DFT results

Calculations on Hf on Y's site next to interstitial H in cubic Y2O3 (Ia-3) (charge -1, C1 symmetry) with RPBE at r2SCAN's lattice yield an average H–Y bond length over 4 bonds to the defect H of 2.310 angstrom.